Simulation summary

Crystal; Space group; Theory; Remark; Result
ZrPdGe; Pnma; r2SCAN + spin-orbit coupling; The undoped crystal's own electrons and holes change the coefficient by 10 μV/K or more up to 10²⁰ per cm³ at 300 K, up to 10²¹ at 600 K and up to 10²¹ at 900 K, and the second set's often at heavier doping and lower temperature too. Those values, of which some even have their sign reversed, hang on the overlap, and on giving electrons and holes the same relaxation time. HSE06 gives these bands no gap; "undoped Seebeck coefficient α at 300 K (scattering rate ∝ DOS) -18 μV K⁻¹; undoped Seebeck coefficient α at 600 K (scattering rate ∝ DOS) -25 μV K⁻¹; undoped Seebeck coefficient α at 900 K (scattering rate ∝ DOS) -24 μV K⁻¹"
NbSeBr₃; P2/c; HSE06 + spin-orbit coupling; -; undoped Seebeck coefficient α at 900 K (scattering rate ∝ DOS) -208 μV K⁻¹
Ca₃BiAs; Pmmn; r2SCAN + spin-orbit coupling; The undoped crystal's own electrons and holes change the coefficient by 10 μV/K or more up to 10¹⁹ per cm³ at 900 K, and the second set's often at heavier doping and lower temperature too. Those values, of which some even have their sign reversed, hang on the gap, and on giving electrons and holes the same relaxation time. r2SCAN usually makes a gap too narrow. HSE06 gives these bands a gap of 0.90 eV; "undoped Seebeck coefficient α at 600 K (scattering rate ∝ DOS) -78 μV K⁻¹; undoped Seebeck coefficient α at 900 K (scattering rate ∝ DOS) -27 μV K⁻¹"
Heusler alloy Ru₂TiGe; -; r2SCAN + spin-orbit coupling; The undoped crystal's own electrons and holes change the coefficient by 10 μV/K or more up to 10¹⁹ per cm³ at 300 K, up to 10¹⁹ at 600 K and up to 10²⁰ at 900 K, and the second set's often at heavier doping and lower temperature too. Those values hang on the gap, and on giving electrons and holes the same relaxation time. HSE06 gives these bands a gap of 0.69 eV; "undoped Seebeck coefficient α at 300 K (scattering rate ∝ DOS) 157 μV K⁻¹; undoped Seebeck coefficient α at 600 K (scattering rate ∝ DOS) 132 μV K⁻¹; undoped Seebeck coefficient α at 900 K (scattering rate ∝ DOS) 117 μV K⁻¹"
HgAl2Te4; I-4; r2SCAN + spin-orbit coupling; -; "undoped Seebeck coefficient α at 600 K (scattering rate ∝ DOS) -603 μV K⁻¹; undoped Seebeck coefficient α at 900 K (scattering rate ∝ DOS) -520 μV K⁻¹"
ordered Sr₀.₅Ca₁.₅Sn; Pmc2₁; r2SCAN + spin-orbit coupling; The undoped crystal's own electrons and holes change the coefficient by 10 μV/K or more up to 10¹⁸ per cm³ at 600 K and up to 10¹⁹ at 900 K, and the second set's often at heavier doping and lower temperature too. Those values, of which some even have their sign reversed, hang on the gap, and on giving electrons and holes the same relaxation time. r2SCAN usually makes a gap too narrow. HSE06 gives these bands a gap of 0.57 eV; "undoped Seebeck coefficient α at 300 K (scattering rate ∝ DOS) -592 μV K⁻¹; undoped Seebeck coefficient α at 600 K (scattering rate ∝ DOS) -277 μV K⁻¹; undoped Seebeck coefficient α at 900 K (scattering rate ∝ DOS) -167 μV K⁻¹"
Sr₂TaO₃N; Cmcm; r2SCAN + spin-orbit coupling; -; undoped Seebeck coefficient α at 900 K (scattering rate ∝ DOS) -496 μV K⁻¹
arsenopyrite-type RuSbTe; -; HSE06 + spin-orbit coupling; -; "undoped Seebeck coefficient α at 600 K (scattering rate ∝ DOS) 802 μV K⁻¹; undoped Seebeck coefficient α at 900 K (scattering rate ∝ DOS) 498 μV K⁻¹"